DFT results

- bare Ru(0001), reaction SiH3(NiPr2) → SiH2(NiPr2)* + H* (SiH3(NiPr2) = (diisopropylamino)silane) at a full inhibitor layer of aniline (bound by aniline → C6H6N* + ½ H2; 1.9 per nm²), less one molecule per cell,, 1.57 nm² cell: optB88-vdW//r²SCAN+rVV10 (remark: not checked against measurements; other bonds change too) energy of the adsorbed products relative to the separated reactants -3.79 eV
- O-deficient, Ba-doped monoclinic ZrO2 (P21/c), 3.12% of cation sites holding Ba and 1.56% of O sites empty for charge neutrality, clamped to the polar phase's (001) plane at +3% biaxial strain, in its own lowest orientation, one quasi-random Zr31BaO63 cell: r²SCAN+rVV10 (remark: not checked against measurements) total energy difference with respect to the Pca2_1 ferroelectric film -75.3 meV per formula unit
- β-Ga2O3 (space group C2/m, monoclinic), C substituting for O (CO), on the O site with 3 Ga neighbours at a mean 1.91 Å, net spin 0 μB at charge +2 and 1 μB at charge +1, in a metastable form at charge +1: DD-r²SCAN (remark: one charge is never the lowest (negative U); such values missed their lab check) emission linewidth at 0 K for electron capture by the +2 charge state 0.56 eV
- Ti on W's site in amorphous W4N, mean over sites: RPBE on r²SCAN geometries (remark: not checked against measurements; a learned potential made the glass; other atoms move most in some hops; sites were chosen for an easy hop of the host's atom) barrier to jump into a neighbouring W vacancy 0.40 eV
- otherwise clean Si(001)-2×1, loss peak (mostly the Ge-H stretch of GeH bonded to three Si) in the infrared difference spectrum (after less before, reacting groups only, field normal to the surface, 20 cm-1 line width) of the step H* + H* → H2(g) (at neighbouring atoms of two dimers in one row (Si-H and Ge-H)), 2.4 nm² cell: r²SCAN+rVV10 (remark: the product may have lower forms) harmonic wavenumber 2086 1/cm
- the product complex of the gas-phase ligand exchange Ti(CH3)Cl3 + AlH3 → TiH(CH3)Cl2 + AlH2Cl, singlet: ωB97X-D3(BJ) length of the Ti–Cl bond that is cleaved in the reaction 3.95 angstrom, MBO of the Ti–Cl bond that breaks in the reaction 0.03, length of the Al–H bond that is cleaved in the reaction 1.71 angstrom, MBO of the Al–H bond that breaks in the reaction 0.46, r(Ti–H) for the bond made in the reaction 1.81 angstrom, Mayer bond order (MBO) of the Ti–H bond created during the reaction 0.47
- reaction Ti(CH3)* → Ti* + CH3* on Si-terminated C54-TiSi2(111): r²SCAN+rVV10//rev-vdW-DF2 (remark: this method puts whole depositions too far uphill) reaction energy with each species adsorbed separately 0.06 eV
- gas-phase reaction ZnMeEt → ZnHMe + C2H4: PBE0-D3(BJ) (remark: not checked against measurements) ΔH(298 K) of reaction 114.9 kJ/mol, ΔS(298 K, 1 bar) for the reaction 124 J/(mol K)
- decomposition of chemisorbed or physisorbed AlFI3 to surface-bound AlFI2 and I on Al/Ir-terminated IrAl(110): harmonic transition-state theory on rev-vdW-DF2 (remark: this method missed its lab check on barriers; the saddle has no imaginary mode on a rigid slab; the barrier may be too low, as DFT didn't follow the whole path) log10 of the backward rate constant in site⁻¹ s⁻¹ at 300 °C and unit coverages 7.1
- pristine W(110), bis(ethylcyclopentadienyl)ruthenium adsorbed on a full inhibitor layer of aniline (bound by aniline → C6H6N* + ½ H2; 2.0 per nm²), 1.48 nm² cell, gas at 10 Pa: transition-state theory on r²SCAN+rVV10 (remark: not checked against measurements; with estimated vibrations) log10 of the fractional coverage of physisorbed or chemisorbed intact molecules in equilibrium with the gas at 250 °C, not counting reactions -4.5
- Mo (space group Im-3m, cubic), freestanding 0.73-nm-thick (111)-oriented thin film, 8 atomic layers, with 5.8 F atoms/nm² adsorbed in an ordered layer on the top face, 300 K, current along [10-1], by projection on atomic spheres: DFT-r2SCAN ballistic conductance fraction on the F adatoms 0.4 %, relative contribution of atomic layer 1 from the top to the ballistic conductance 13.1 %, relative contribution of atomic layer 2 from the top to the ballistic conductance 6.2 %, relative contribution of atomic layer 3 from the top to the ballistic conductance 13.4 %, relative contribution of atomic layer 4 from the top to the ballistic conductance 5.1 %, relative contribution of atomic layer 5 from the top to the ballistic conductance 10.0 %
- gallium zinc oxide (amorphous, 5 Ga per 1 Zn), Zn atom (bonded to 3 O; to 4 O without the defect; 1.56 Å from the defect) at an O vacancy (charge 0; the missing O was bonded to 2 Ga and 2 Zn; nearest metals Zn at 1.6 Å, Ga at 1.6 Å, Zn at 2.2 Å, Ga at 2.3 Å and Ga at 3.2 Å): LAK on r²SCAN geometries (remark: such values missed their lab check; a learned potential made the glass) ⁶⁷Zn NQCC (C_Q) -10.6 MHz
- gas-phase dissociative ionization e⁻ + SnMeF → SnF⁺ + CH3 + 2 e⁻: PBE0-D3(BJ)//ωB97X-D3(BJ) (remark: not checked against measurements) thermochemical threshold Eth(0 K) 9.65 eV
- wz-AlN alloyed with P at an anion fraction of 8.33%, stress-free, Al48P4N44 cell: r²SCAN+rVV10 open-circuit longitudinal sound velocity along the c axis 10.96 km/s
- amorphous indium zinc oxide (1:3 In:Zn) with one O replaced by F, at an O site originally bonded to Zn at 1.99 Å, Zn at 2.02 Å, In at 2.13 Å, In at 2.30 Å, Fermi level at the conduction band minimum, against ½F2 and ½O2: HISS (remark: a learned potential made the glass; not checked against measurements; one site in one model) ΔEf (charge +1) -0.29 eV, ΔEf (charge -1) 0.68 eV
- the aqueous reaction Si(OH)3(OCH3) + HF → CH3OH + SiF(OH)3, undissociated molecules at 1 mol/L in pure water, no explicit solvent: PBE0-D3(BJ)/SMD//B3LYP-D4 (remark: checked against only a few measurements; the continuum hydrates HF too weakly) ΔG_rxn at 25 °C -43.2 kJ/mol
- gaseous WH5, name: tungsten pentahydride: binary-encounter-Bethe (BEB) theory on Hartree-Fock orbitals with an ωB97M-V threshold (remark: not checked against measurements; Hartree-Fock's electronic state may differ from DFT's) electron-impact ionization rate constant (Maxwellian EEDF, Te = 2 eV) 2.2e-16 m³/s, electron-impact ionization rate constant (Maxwellian EEDF, Te = 3 eV) 1.8e-15 m³/s, electron-impact ionization rate constant (Maxwellian EEDF, Te = 5 eV) 1.2e-14 m³/s, electron-impact ionization rate constant (Maxwellian EEDF, Te = 10 eV) 5.9e-14 m³/s
- Cu2O(100) slab with 5.6 bridge-bonded OH per nm² (native Cu oxide model), reaction [C4H9S]* + Ru(EtCp)2 → EtCp* + [C4H9S]Ru(EtCp) (Ru(EtCp)2 = bis(ethylcyclopentadienyl)ruthenium) at a full inhibitor layer of butanethiol (bound by BuSH + OH* → C4H9S* + H2O; 5.6 per nm²), 1.43 nm² cell: HSE06-D3(BJ)//r²SCAN+rVV10 (remark: not checked against measurements; a surface atom is drawn up, over an unknown barrier; an inhibitor lifts off the surface, over an unknown barrier; from a constrained structure, not a true saddle) transition-state level, with the zero of energy at the separated reactants 6.32 eV
- the aqueous cleavage of the Al-As bond of AlCl2(H2O)-AsH2 (a cluster model of AlAs) by acid hydrolysis with H3O⁺, 3 further explicit waters, etchant at 1 mol/L, hydrolysis: PBE0-D3(BJ)/SMD//B3LYP-D4 (remark: this method missed its lab check; includes the metal's uptake of water; the metal may hold too few waters) ΔGRC relative to isolated reactants (T = 25 °C) 13.4 kJ/mol, G(TS1) − G(separated reactants) for H transfer at 25 °C 28.5 kJ/mol, relative Gibbs free energy of the intermediate at 25 °C (bond not yet cleaved, nothing new on the metal centre apart from water, separated reactants = 0) -45.9 kJ/mol, ΔG(separated reactants → product complex) at 25 °C -61.0 kJ/mol
- reaction Mo(N(CH3)2)3(NH)* → Mo(HN(CH3)2)(N(CH3)2)2N* on Mo/N-terminated β-Mo2N(001): optB88-vdW//rev-vdW-DF2 (remark: this method puts whole depositions too far uphill) reaction energy with each species adsorbed separately 0.05 eV
- non-crystalline In–Ga–Zn oxide with [In]:[Ga]:[Zn] = 1:2:1, Zn atom (bonded to 4 O; 3.40 Å from the defect) at an O vacancy (charge 0; the missing O was bonded to 1 In, 1 Ga and 1 Zn; nearest metals Ga at 1.6 Å, Zn at 1.8 Å, In at 2.0 Å, Zn at 3.4 Å and Ga at 3.5 Å): DFT-r2SCAN (remark: not checked against measurements; a learned potential made the glass; with the core hole its sign may differ) initial-state Zn 1s core-level binding energy shift relative to the Zn average in the defect-free film 0.03 eV, Zn 1s binding energy shift in the initial-state approximation, relative to the same atom without the defect 0.03 eV
- alpha-quartz SiO2 (space group P3221, trigonal), vacant O site adjacent to an interstitial H atom (Va_O–H_i), charge +1, atom: Si with 1 H at 1.47 Å and 3 O at 1.62 Å, 1.5 Å from the defect: PBEsol ΔSCF on r²SCAN geometries (remark: such values missed their lab check; the frozen core may make Si's shifts 10 to 20% too large) Si 2p core-level shift (CLS) referenced to the ideal bulk crystal 0.01 eV
- bare α-Al2O3 (0001) substrate, C atom (bonded to 2 O and C, and to O of the surface) of intact adsorbed CF3COOH, coverage 0.73 per nm²: r²SCAN on r²SCAN+rVV10 geometries (remark: at best metastable, as a reacted form is lower; a bond of the surface opens) atoms-in-molecules (AIM) charge on C in the ground state 1.74 e, Bader charge of C with the core hole (hole charge included) 0.53 e, adsorbate Bader electron gain in the core-hole state (overstates charge transfer) 0.53
- dissociation step *IrO(CH2CHCH2) → *IrO + *CH2CHCH2 on the (211) facet of Ir: rev-vdW-DF2 d(Ir–C) at the transition state for the bond being cleaved 2.24 angstrom, magnitude of the imaginary vibrational wavenumber at the saddle point, slab kept rigid 144 1/cm, transition-state net Bader charge of the adsorbate -0.43 e, zero-point vibrational energy correction to the forward reaction barrier -0.02 eV